Calculated properties

HSE06 run on Ag1 In1 Mg2 S4 [Cm, monoclinic], (010) face, 4.1 Å thick film finished: E_vac − E_VBM = 6.58 eV